DFT results

Calculations on zinc metagermanate [C2/m] with r²SCAN yield a total magnetic moment per atom of 0.00 Bohr magnetons per atom.
Calculations on Rh2MnPb [Fm-3m] with r²SCAN yield a bulk modulus of 168 GPa.
With r2SCAN+D4, we obtain for Ta3Nb2O11Cl2 [Amm2] a theoretical density of 5.75 g/cm3 and a DOS at E$_{F}$ of 0.196 per eV per atom.
Calculations on MgV$_{3}$O$_{4}$ [I4/mmm] with r2SCAN+U yield a ΔE$_{f}$ of -2.35 eV atom⁻¹.